DFT results

r²SCAN+rVV10 predicts that a shorted MIM capacitor with a wurtzite Al<sub>0.67</sub>Sc<sub>0.33</sub>N(0001) dielectric and Mo(110) electrodes (8 cation planes thick, ordered alloy with zigzag chains of the rarer cation, bcc Mo strained to fit the film, abrupt single-domain model, with Al in place of the metal of the electrode's first plane at its top interface, polarized away from the top interface, planes counted from the interface that the polarization points away from) (remark: not checked against measurements; an electrode reconstructed) has a density of states at the Fermi level in cation plane 7 of 0.010 per eV per cation and a density of states at the Fermi level in cation plane 8 of 0.047 per eV per cation.
r²SCAN+rVV10 gives an orthorhombic (Pca2_1) Hf<sub>0.5</sub>Zr<sub>0.5</sub>O<sub>2</sub>(001) ferroelectric capacitor with Mo(110) electrodes at zero bias (8 cation planes thick, ordered alloy, bcc Mo strained to fit the film, abrupt single-domain model, polarization counted from cubic fluorite, with Ti in place of the metal of the electrode's first plane at its top interface, polarized away from the top interface, planes counted from the interface that the polarization points away from) (remark: not checked against measurements) a density of states at the Fermi level in cation plane 7 of 0.0082 per eV per cation and a density of states at the Fermi level in cation plane 8 of 0.15 per eV per cation.